Relaxed structures from a DFT study of Mn on Ga's site next to Sn on Ga's site in GaN (P63mc)

They can include metastable forms and reference structures, such as a clean host or a free molecule. Learned potentials proposed many of the starting structures, and made any amorphous part.

A periodic cell (Ga76MnN78Sn, net moment 5 μB), relaxed in HSE06:
156
Lattice="11.1438 -2.7574 5.1846 -1.592 -8.2721 10.3692 6.3679 -5.5148 -10.3692" pbc="T T T"
N 7.961 -6.431 -8.413
Ga 6.366 -7.355 -7.791
N 6.368 -7.365 -5.843
N 9.561 -7.359 -5.825
N 12.736 -7.35 -5.813
N 4.765 -4.599 -5.827
Ga 6.366 -9.198 -5.185
Ga 7.957 -6.462 -5.235
Ga 4.772 -6.449 -5.184
Ga 11.146 -6.434 -5.186
N 4.779 -6.552 -3.274
N 7.96 -6.523 -3.262
N 3.063 -3.61 -3.278
N 6.383 -3.569 -3.307
N 6.376 -9.234 -3.233
N 9.558 -9.21 -3.234
N 12.734 -9.193 -3.237
N 15.92 -9.19 -3.234
N 11.14 -6.432 -3.23
Ga 4.765 -10.117 -2.596
Ga 7.965 -10.126 -2.59
Ga 11.152 -10.12 -2.593
Ga 14.328 -10.107 -2.597
Ga 6.326 -7.41 -2.594
Ga 9.58 -7.395 -2.587
Ga 12.739 -7.359 -2.597
Ga 15.915 -7.355 -2.592
Mn 4.716 -4.606 -2.583
Sn 7.953 -4.59 -2.605
N 14.319 -10.114 -0.652
N 12.722 -7.357 -0.654
N 6.366 -12.864 -0.633
N 4.776 -10.112 -0.64
N 7.963 -10.113 -0.636
N 11.144 -10.113 -0.64
N 3.185 -7.354 -0.641
N 6.368 -7.358 -0.639
N 9.547 -7.354 -0.639
N 7.963 -4.596 -0.555
N 11.147 -4.595 -0.636
N 3.181 -1.836 -0.636
N 4.778 -4.595 -0.516
Ga 7.96 -11.951 0.001
Ga 4.775 -11.948 0.003
Ga 11.145 -11.95 -0.001
Ga 14.325 -11.945 0.003
Ga 6.367 -9.197 -0.002
Ga 9.555 -9.199 0.002
Ga 12.737 -9.19 -0.002
Ga 7.952 -6.471 0.035
Ga 4.772 -6.429 0.014
Ga 11.144 -6.438 0.008
Ga 14.307 -6.426 0.001
Ga 3.183 -3.68 0.01
Ga 1.594 -0.919 -0.001
Ga 6.33 -3.661 0.053
N 3.188 -9.189 1.944
N 6.372 -9.192 1.95
N 9.553 -14.709 1.953
N 14.313 -11.969 1.953
N 4.775 -11.948 1.959
N 7.96 -11.949 1.958
N 11.142 -11.949 1.952
N 9.551 -9.192 1.954
N 12.731 -9.191 1.95
N 1.596 -6.432 1.952
N 4.774 -6.448 1.975
N 7.948 -6.439 1.971
N 11.109 -6.433 1.955
N 3.173 -3.673 1.972
N 6.373 -3.67 1.994
N 9.551 -3.675 1.972
Ga 6.368 -12.868 2.587
Ga 9.557 -12.871 2.582
Ga 12.731 -12.874 2.59
Ga 4.777 -10.101 2.579
Ga 7.961 -10.107 2.585
Ga 11.148 -10.109 2.588
Ga 14.329 -10.119 2.583
Ga 3.182 -7.355 2.596
Ga 6.358 -7.359 2.606
Ga 9.542 -7.356 2.6
Ga 12.721 -7.342 2.584
Ga 1.59 -4.595 2.595
Ga 4.769 -4.602 2.587
Ga 7.96 -4.597 2.606
Ga 11.148 -4.598 2.598
Ga 3.186 -1.841 2.588
Ga 6.367 -1.834 2.606
N 9.564 -12.87 4.538
N 12.738 -12.87 4.544
N 1.593 -10.1 4.532
N 4.775 -10.09 4.526
N 7.962 -10.102 4.541
N 11.145 -10.109 4.544
N 3.18 -7.351 4.549
N 12.731 -7.352 4.545
N 1.59 -4.599 4.549
N 4.777 -4.6 4.547
N 14.328 -15.624 4.551
N 6.375 -12.872 4.557
N 6.37 -7.354 4.556
N 9.55 -7.352 4.55
N 7.963 -4.597 4.554
N 11.145 -4.595 4.55
Ga 4.759 -11.928 5.135
Ga 7.983 -11.938 5.139
Ga 12.737 -14.704 5.187
Ga 11.154 -11.945 5.177
Ga 14.328 -11.944 5.176
Ga 3.179 -9.188 5.182
Ga 6.367 -9.189 5.187
Ga 9.559 -9.187 5.181
Ga 12.742 -9.187 5.178
Ga 1.59 -6.435 5.187
Ga 4.774 -6.436 5.184
Ga 7.961 -6.434 5.189
Ga 11.147 -6.436 5.182
Ga 3.186 -3.687 5.178
Ga 6.366 -3.68 5.18
Ga 9.554 -3.676 5.185
N 12.734 -14.705 7.137
N 8.051 -11.91 7.112
N 11.166 -11.942 7.131
N 3.171 -9.178 7.136
N 6.382 -9.174 7.142
N 9.567 -9.178 7.136
N 1.59 -6.44 7.14
N 4.776 -6.438 7.14
N 7.964 -6.429 7.139
N 11.145 -6.434 7.135
Ga 9.611 -12.873 7.785
Ga 12.752 -12.866 7.772
Ga 1.572 -10.11 7.772
Ga 4.765 -10.062 7.778
Ga 7.982 -10.064 7.781
Ga 11.155 -10.105 7.776
Ga 3.179 -7.35 7.778
Ga -0.008 -7.345 7.781
Ga 6.374 -7.34 7.779
Ga 9.557 -7.341 7.777
N 4.78 -10.111 9.733
N 7.96 -10.112 9.731
N 11.141 -10.108 9.729
N 3.184 -7.353 9.733
N 6.368 -7.355 9.731
N 9.548 -7.353 9.73
Ga 7.992 -11.933 10.407
Ga 11.153 -11.945 10.377
Ga 3.179 -9.193 10.366
Ga 6.366 -9.189 10.374
Ga 9.555 -9.186 10.372
N 11.126 -11.925 12.325
N 6.363 -9.198 12.326
N 9.543 -9.194 12.323
Ga 7.956 -10.107 12.97

A periodic cell (Ga76MnN78Sn, charge +1, net moment 4 μB), relaxed in HSE06:
156
Lattice="11.1438 -2.7574 5.1846 -1.592 -8.2721 10.3692 6.3679 -5.5148 -10.3692" pbc="T T T"
N 7.965 -6.449 -8.415
Ga 6.368 -7.356 -7.78
N 6.368 -7.351 -5.829
N 9.542 -7.358 -5.825
N 12.697 -7.369 -5.827
N 4.772 -4.593 -5.83
Ga 6.379 -9.188 -5.2
Ga 4.781 -6.433 -5.196
Ga 7.957 -6.436 -5.188
Ga 11.121 -6.438 -5.182
N 6.389 -9.182 -3.248
N 9.559 -9.188 -3.235
N 12.736 -9.192 -3.23
N 15.912 -9.203 -3.226
N 4.784 -6.427 -3.241
N 7.962 -6.429 -3.234
N 11.14 -6.43 -3.23
N 3.184 -3.677 -3.23
N 6.37 -3.677 -3.234
Ga 4.804 -10.105 -2.652
Ga 7.975 -10.108 -2.599
Ga 11.145 -10.111 -2.595
Ga 14.321 -10.119 -2.589
Ga 9.55 -7.352 -2.594
Ga 12.72 -7.359 -2.586
Ga 15.899 -7.372 -2.594
Ga 6.375 -7.348 -2.6
Ga 4.78 -4.588 -2.597
Ga 7.961 -4.594 -2.591
N 4.859 -10.109 -0.704
N 3.178 -7.259 -0.671
N 6.445 -12.883 -0.617
N 7.99 -10.109 -0.645
N 11.152 -10.108 -0.642
N 14.328 -10.109 -0.633
N 6.376 -7.345 -0.643
N 9.556 -7.347 -0.639
N 12.733 -7.348 -0.637
N 4.785 -4.581 -0.644
N 7.965 -4.59 -0.637
N 11.145 -4.589 -0.633
N 3.197 -1.846 -0.641
Mn 4.791 -12.049 -0.013
Ga 8.003 -11.943 0.003
Ga 11.153 -11.944 -0.011
Ga 14.331 -11.948 -0.005
Ga 6.423 -9.184 -0.011
Ga 9.57 -9.182 -0.002
Ga 12.734 -9.185 -0.008
Ga 4.811 -6.395 0.001
Ga 7.971 -6.425 0
Ga 11.143 -6.427 0.003
Ga 14.325 -6.438 0.006
Ga 3.19 -3.674 -0.001
Ga 6.377 -3.668 -0.001
Ga 1.612 -0.934 0.005
N 4.77 -11.995 1.922
N 11.133 -11.942 1.946
N 6.368 -9.199 1.943
N 12.726 -9.179 1.948
N 4.776 -6.441 1.949
N 9.55 -14.707 1.951
N 7.964 -11.948 1.955
N 14.322 -11.944 1.971
N 3.183 -9.201 2.022
N 9.552 -9.186 1.953
N 1.593 -6.438 1.953
N 7.958 -6.435 1.953
N 11.14 -6.424 1.956
N 3.187 -3.684 1.952
N 6.367 -3.681 1.952
N 9.549 -3.669 1.966
Ga 12.709 -12.878 2.54
Ga 14.326 -10.078 2.54
Ga 6.386 -12.891 2.584
Ga 9.548 -12.872 2.589
Ga 4.808 -10.14 2.6
Ga 7.968 -10.112 2.592
Ga 11.141 -10.105 2.587
Ga 6.371 -7.357 2.593
Ga 3.185 -7.323 2.623
Ga 9.552 -7.348 2.593
Ga 12.73 -7.34 2.589
Ga 1.593 -4.592 2.591
Ga 4.778 -4.597 2.593
Ga 7.957 -4.598 2.595
Ga 11.142 -4.588 2.599
Ga 3.188 -1.848 2.592
Ga 6.357 -1.846 2.588
N 6.361 -12.87 4.536
N 9.531 -12.872 4.543
N 12.651 -12.905 4.514
N 4.779 -10.124 4.538
N 7.96 -10.11 4.544
N 11.143 -10.107 4.546
N 6.365 -7.36 4.544
N 9.551 -7.349 4.547
N 12.729 -7.33 4.544
N 1.596 -4.6 4.541
N 4.771 -4.606 4.544
N 7.951 -4.603 4.548
N 14.264 -15.622 4.578
N 1.587 -10.111 4.561
N 3.185 -7.356 4.557
N 11.142 -4.579 4.553
Ga 12.672 -14.745 5.199
Ga 4.774 -11.959 5.186
Sn 14.333 -11.953 5.156
Ga 7.945 -11.947 5.183
Ga 11.085 -11.937 5.191
Ga 3.186 -9.197 5.185
Ga 6.369 -9.194 5.186
Ga 9.544 -9.183 5.186
Ga 12.702 -9.145 5.189
Ga 1.592 -6.433 5.19
Ga 4.78 -6.438 5.191
Ga 7.955 -6.44 5.186
Ga 11.135 -6.419 5.186
Ga 3.185 -3.68 5.182
Ga 6.357 -3.69 5.186
Ga 9.536 -3.688 5.195
N 12.722 -14.705 7.143
N 7.958 -11.947 7.136
N 11.141 -11.948 7.139
N 3.188 -9.194 7.135
N 6.368 -9.193 7.137
N 9.553 -9.192 7.14
N 1.599 -6.431 7.14
N 4.781 -6.435 7.14
N 7.959 -6.439 7.141
N 11.142 -6.437 7.14
Ga 9.541 -12.867 7.783
Ga 12.7 -12.886 7.813
Ga 1.597 -10.11 7.777
Ga 4.778 -10.111 7.775
Ga 7.96 -10.111 7.776
Ga 11.14 -10.108 7.783
Ga 0.019 -7.35 7.784
Ga 3.192 -7.356 7.775
Ga 6.37 -7.357 7.778
Ga 9.551 -7.355 7.78
N 4.782 -10.109 9.728
N 7.964 -10.11 9.731
N 11.148 -10.111 9.735
N 3.21 -7.356 9.726
N 6.377 -7.354 9.736
N 9.556 -7.355 9.74
Ga 7.961 -11.944 10.376
Ga 11.14 -11.944 10.383
Ga 3.191 -9.191 10.366
Ga 6.371 -9.196 10.36
Ga 9.554 -9.198 10.368
N 11.146 -11.944 12.336
N 6.361 -9.199 12.319
N 9.555 -9.199 12.333
Ga 7.95 -10.105 12.967

A periodic cell (Ga76MnN78Sn, charge +2, net moment 3 μB), relaxed in HSE06:
156
Lattice="11.1438 -2.7574 5.1846 -1.592 -8.2721 10.3692 6.3679 -5.5148 -10.3692" pbc="T T T"
N 7.961 -6.451 -8.416
Ga 6.369 -7.369 -7.77
N 6.374 -7.353 -5.826
N 9.557 -7.357 -5.825
N 12.745 -7.369 -5.826
N 4.78 -4.592 -5.839
Ga 6.377 -9.19 -5.198
Ga 4.784 -6.434 -5.197
Ga 7.964 -6.438 -5.188
Ga 11.141 -6.44 -5.184
N 6.384 -9.18 -3.243
N 9.557 -9.19 -3.235
N 12.738 -9.195 -3.229
N 15.917 -9.21 -3.225
N 4.785 -6.421 -3.244
N 7.965 -6.428 -3.237
N 11.148 -6.433 -3.234
N 3.184 -3.676 -3.232
N 6.371 -3.674 -3.235
Ga 4.804 -10.101 -2.658
Ga 7.972 -10.103 -2.602
Ga 11.143 -10.112 -2.595
Ga 14.318 -10.125 -2.586
Ga 9.553 -7.352 -2.597
Ga 12.723 -7.363 -2.588
Ga 15.893 -7.388 -2.592
Ga 6.376 -7.341 -2.604
Ga 4.78 -4.584 -2.598
Ga 7.962 -4.593 -2.592
N 4.866 -10.134 -0.679
N 3.186 -7.255 -0.675
N 6.305 -12.866 -0.603
N 7.977 -10.106 -0.646
N 11.146 -10.111 -0.643
N 14.329 -10.11 -0.631
N 12.737 -7.351 -0.641
N 6.372 -7.338 -0.645
N 9.554 -7.349 -0.643
N 4.782 -4.571 -0.645
N 7.963 -4.587 -0.638
N 11.144 -4.592 -0.636
N 3.181 -1.829 -0.642
Mn 4.791 -12.005 -0.004
Ga 7.977 -11.92 0.013
Ga 11.133 -11.945 -0.012
Ga 14.324 -11.947 -0.006
Sn 3.187 -9.176 -0.023
Ga 6.433 -9.159 -0.002
Ga 9.57 -9.181 -0.002
Ga 12.732 -9.188 -0.01
Ga 4.812 -6.382 0.003
Ga 7.973 -6.421 -0.002
Ga 11.144 -6.431 -0.002
Ga 14.326 -6.44 0.003
Ga 3.185 -3.671 -0.001
Ga 6.376 -3.664 -0.001
Ga 1.584 -0.966 0.015
N 4.767 -11.979 1.861
N 11.13 -11.947 1.944
N 6.371 -9.191 1.944
N 12.725 -9.182 1.945
N 9.554 -14.71 1.954
N 7.952 -11.949 1.951
N 14.325 -11.943 1.977
N 3.184 -9.195 2.023
N 9.551 -9.191 1.951
N 1.593 -6.439 1.952
N 4.776 -6.437 1.95
N 7.96 -6.434 1.952
N 11.14 -6.431 1.951
N 3.185 -3.683 1.951
N 6.369 -3.68 1.952
N 9.553 -3.671 1.966
Ga 12.71 -12.877 2.537
Ga 14.328 -10.072 2.534
Ga 6.394 -12.903 2.588
Ga 9.548 -12.875 2.588
Ga 4.81 -10.109 2.602
Ga 7.969 -10.108 2.598
Ga 11.141 -10.107 2.586
Ga 9.551 -7.352 2.591
Ga 3.185 -7.313 2.628
Ga 6.373 -7.346 2.596
Ga 12.731 -7.344 2.585
Ga 1.592 -4.594 2.594
Ga 4.779 -4.593 2.594
Ga 7.958 -4.598 2.592
Ga 11.141 -4.602 2.593
Ga 3.193 -1.851 2.595
Ga 6.365 -1.849 2.586
N 6.358 -12.869 4.526
N 9.535 -12.875 4.54
N 12.668 -12.911 4.514
N 4.78 -10.126 4.531
N 7.959 -10.114 4.544
N 11.147 -10.113 4.544
N 6.365 -7.358 4.545
N 9.549 -7.358 4.545
N 12.732 -7.335 4.54
N 1.597 -4.601 4.546
N 4.777 -4.602 4.546
N 7.961 -4.599 4.547
N 11.14 -4.605 4.547
N 14.392 -15.63 4.593
N 1.588 -10.113 4.561
N 3.184 -7.353 4.562
Ga 12.706 -14.735 5.207
Ga 4.776 -11.957 5.19
Ga 7.947 -11.95 5.182
Ga 11.088 -11.94 5.191
Ga 3.185 -9.196 5.185
Ga 6.372 -9.193 5.187
Ga 9.546 -9.191 5.186
Ga 12.703 -9.146 5.189
Ga 1.589 -6.433 5.19
Ga 4.78 -6.435 5.195
Ga 7.957 -6.444 5.187
Ga 11.135 -6.442 5.187
Ga 3.188 -3.68 5.183
Ga 6.365 -3.694 5.189
Ga 9.553 -3.727 5.204
N 12.737 -14.708 7.14
N 7.959 -11.951 7.132
N 11.145 -11.953 7.137
N 3.186 -9.194 7.135
N 6.366 -9.194 7.136
N 9.553 -9.196 7.14
N 4.773 -6.437 7.145
N 7.956 -6.441 7.141
N 11.142 -6.442 7.14
N 1.584 -6.435 7.153
Ga -0.009 -7.35 7.74
Ga 9.543 -12.87 7.779
Ga 12.702 -12.884 7.815
Ga 1.596 -10.111 7.772
Ga 4.777 -10.11 7.776
Ga 7.958 -10.114 7.771
Ga 11.142 -10.111 7.78
Ga 3.183 -7.358 7.772
Ga 6.365 -7.358 7.779
Ga 9.548 -7.357 7.777
N 4.774 -10.101 9.731
N 7.959 -10.111 9.728
N 11.147 -10.113 9.734
N 3.159 -7.354 9.728
N 6.362 -7.354 9.74
N 9.551 -7.35 9.737
Ga 9.55 -9.193 10.345
Ga 7.961 -11.947 10.368
Ga 11.138 -11.948 10.376
Ga 3.183 -9.192 10.371
Ga 6.369 -9.196 10.359
N 11.14 -11.944 12.338
N 6.375 -9.204 12.329
N 9.552 -9.187 12.312
Ga 7.972 -10.11 12.933

A periodic cell (Ga76MnN78Sn, charge +1, net moment 4 μB), relaxed in HSE06:
156
Lattice="11.1438 -2.7574 5.1846 -1.592 -8.2721 10.3692 6.3679 -5.5148 -10.3692" pbc="T T T"
N 7.96 -6.434 -8.407
Ga 6.364 -7.354 -7.785
N 6.364 -7.363 -5.827
N 9.565 -7.364 -5.833
N 12.738 -7.358 -5.824
N 4.767 -4.598 -5.813
Ga 6.368 -9.205 -5.189
Ga 7.966 -6.466 -5.239
Ga 4.784 -6.441 -5.179
Ga 11.15 -6.438 -5.191
N 7.969 -6.528 -3.265
N 6.326 -3.608 -3.298
N 6.373 -9.232 -3.235
N 9.561 -9.212 -3.234
N 12.739 -9.19 -3.226
N 15.918 -9.191 -3.229
N 4.807 -6.489 -3.202
N 11.148 -6.434 -3.23
N 3.13 -3.619 -3.205
Ga 4.768 -10.124 -2.59
Ga 7.968 -10.128 -2.591
Ga 11.156 -10.12 -2.59
Ga 14.331 -10.109 -2.586
Ga 6.363 -7.426 -2.581
Ga 9.591 -7.398 -2.588
Ga 12.746 -7.356 -2.587
Ga 15.914 -7.356 -2.593
Mn 4.678 -4.632 -2.606
Sn 7.954 -4.595 -2.622
N 4.735 -4.62 -0.669
N 6.367 -12.863 -0.633
N 4.776 -10.114 -0.636
N 7.967 -10.113 -0.637
N 11.152 -10.109 -0.637
N 14.334 -10.109 -0.627
N 3.176 -7.364 -0.636
N 6.373 -7.363 -0.636
N 9.553 -7.354 -0.64
N 12.737 -7.347 -0.629
N 7.952 -4.6 -0.572
N 11.141 -4.594 -0.638
N 3.178 -1.83 -0.633
Ga 4.774 -11.951 0.006
Ga 7.961 -11.951 0.002
Ga 14.327 -11.952 0.003
Ga 11.148 -11.948 -0.001
Ga 6.37 -9.207 0.003
Ga 9.559 -9.199 0.003
Ga 12.74 -9.189 0.006
Ga 4.766 -6.46 -0.002
Ga 7.959 -6.474 0.033
Ga 11.144 -6.433 0.008
Ga 14.321 -6.418 0.007
Ga 3.153 -3.67 -0.006
Ga 6.324 -3.664 0.007
Ga 1.585 -0.913 0.006
N 9.554 -14.707 1.949
N 4.776 -6.436 1.947
N 3.183 -3.68 1.945
N 6.352 -3.682 1.945
N 4.775 -11.95 1.966
N 14.324 -11.959 1.955
N 7.963 -11.949 1.959
N 11.148 -11.947 1.951
N 3.187 -9.189 1.95
N 6.372 -9.191 1.951
N 9.557 -9.189 1.953
N 12.743 -9.185 1.959
N 1.594 -6.432 1.952
N 7.954 -6.438 1.966
N 11.125 -6.428 1.956
N 9.544 -3.676 1.966
Ga 6.372 -12.868 2.588
Ga 9.561 -12.87 2.582
Ga 12.733 -12.875 2.59
Ga 4.778 -10.102 2.58
Ga 7.965 -10.105 2.584
Ga 11.148 -10.11 2.591
Ga 14.32 -10.128 2.6
Ga 3.182 -7.352 2.589
Ga 6.361 -7.356 2.598
Ga 9.547 -7.355 2.601
Ga 12.71 -7.346 2.602
Ga 1.591 -4.596 2.589
Ga 4.767 -4.603 2.594
Ga 7.951 -4.597 2.594
Ga 11.14 -4.593 2.602
Ga 3.19 -1.843 2.58
Ga 6.365 -1.84 2.593
N 9.566 -12.874 4.538
N 12.737 -12.874 4.543
N 1.591 -10.104 4.547
N 4.775 -10.09 4.531
N 7.963 -10.101 4.539
N 11.144 -10.111 4.545
N 6.367 -7.351 4.548
N 3.183 -7.347 4.541
N 9.547 -7.35 4.55
N 1.594 -4.597 4.542
N 4.779 -4.599 4.544
N 7.956 -4.594 4.544
N 14.327 -15.625 4.552
N 6.377 -12.872 4.563
N 12.718 -7.355 4.55
N 11.141 -4.593 4.553
Ga 4.767 -11.925 5.125
Ga 7.989 -11.936 5.132
Ga 12.735 -14.709 5.186
Ga 14.325 -11.958 5.183
Ga 11.154 -11.948 5.179
Ga 3.18 -9.179 5.178
Ga 6.37 -9.186 5.179
Ga 9.558 -9.185 5.18
Ga 12.732 -9.193 5.185
Ga 1.591 -6.434 5.182
Ga 4.775 -6.435 5.185
Ga 7.956 -6.431 5.186
Ga 11.134 -6.431 5.189
Ga 3.188 -3.688 5.18
Ga 6.368 -3.679 5.187
Ga 9.547 -3.676 5.185
N 12.736 -14.704 7.141
N 8.044 -11.909 7.106
N 11.164 -11.943 7.134
N 3.17 -9.171 7.132
N 6.373 -9.186 7.136
N 9.565 -9.179 7.135
N 1.589 -6.44 7.136
N 4.779 -6.437 7.138
N 7.961 -6.429 7.141
N 11.145 -6.431 7.14
Ga 9.609 -12.874 7.783
Ga 12.749 -12.866 7.777
Ga 1.573 -10.07 7.785
Ga 4.756 -10.063 7.766
Ga 7.981 -10.063 7.778
Ga 11.152 -10.105 7.777
Ga -0.009 -7.343 7.781
Ga 3.182 -7.34 7.777
Ga 6.372 -7.345 7.777
Ga 9.555 -7.342 7.777
N 4.77 -10.115 9.719
N 7.956 -10.114 9.727
N 11.141 -10.108 9.729
N 3.186 -7.35 9.731
N 6.369 -7.357 9.73
N 9.549 -7.355 9.73
Ga 7.985 -11.932 10.401
Ga 11.145 -11.94 10.375
Ga 3.179 -9.185 10.367
Ga 6.364 -9.192 10.369
Ga 9.553 -9.189 10.371
N 11.124 -11.93 12.325
N 6.362 -9.199 12.32
N 9.541 -9.196 12.323
Ga 7.954 -10.108 12.97
